{"compound": "amorphous SiO2 with 4.1 OH per nm²", "system": "band of the rock of CH3 bonded to C (mixed with the N-C stretch of CH2 bonded to C and N; the 3rd highest in wavenumber of 4 such; 2 modes per cell) at the reacting site after the step O-H* + Hf(NEtMe)4 → O-Hf(NEtMe)3* + HNEtMe, 1.5 nm² cell", "method": "r2SCAN+rVV10", "remark": "such values missed their lab check in r2SCAN+rVV10; one small patch, and a learned potential made the glass; the product may have lower forms", "harmonic wavenumber (intensity-weighted mean) [cm-1]": 891, "harmonic wavenumber with D in place of H [cm-1]": 723}
{"compound": "clean Si(001)-2×1", "system": "gain peak (mostly the O-H stretch of OH bonded to Si) in the infrared difference spectrum (after less before, reacting groups only, field normal to the surface, 20 cm-1 line width) of the step H2O(g) → OH* + H* (at the two atoms of one dimer (bare Si and bare Si)), 2.4 nm² cell", "method": "r2SCAN+rVV10", "remark": "the product may have lower forms", "harmonic wavenumber [cm-1]": 3795}